Calculations on a bismuth atom occupying a selenium lattice site (BiSe) (site 1 of 2) in a sheet of S2Se4Zr3 (site fraction 1/12) with HSE yield a work function of 5.2 eV.

With HSE, we obtain for the (1 0 0) Cu7Rh3 surface (C2/m) (12.9 Å thick) a work function of 4.4 eV.

With HISS, we obtain for the (1 1 0) Ir2TaTi surface (P4/mmm) (8.2 Å thick) a work function of 4.6 eV.

With GGA-PBEsol, we obtain for the (1 0 0) Ag3Au2Mg2 surface (C2/m) (4.4 Å thick) a work function of 3.8 eV.